{"compound": "AgMgNiF6", "space_group": "C2/c", "method": "r2SCAN+U", "energy above hull [meV/atom]": 45, "density [g/cm³]": 4.57}
{"compound": "YMoB4", "space_group": "Pbam", "method": "r2SCAN + SOC", "r2SCAN gap with the coupling [eV]": 0.32, "expt.": "band gap 0.28 eV (resistivity vs temperature)"}
{"compound": "BaZr3O4F6", "space_group": "Fm-3m", "method": "r2SCAN", "field gradient Vzz (Ba) [×10²¹ V/m²]": 0.00, "field gradient Vzz (Zr) [×10²¹ V/m²]": 3.52, "field gradient's asymmetry (Zr)": 0.00, "quadrupole coupling size (Zr) [MHz]": 15.0, "highest NQR line (Zr) [MHz]": 4.50, "field gradient Vzz (O) [×10²¹ V/m²]": -1.22}
{"compound": "C24H24CuN6O14S2", "space_group": "P-1", "method": "r2SCAN+rVV10", "nearest neighbours (H–O) [Å]": 0.97, "nearest neighbours (N–H) [Å]": 1.02, "nearest neighbours (H–C) [Å]": 1.08, "nearest neighbours (C–O) [Å]": 1.23, "nearest neighbours (N–C) [Å]": 1.29, "nearest neighbours (C–C) [Å]": 1.39}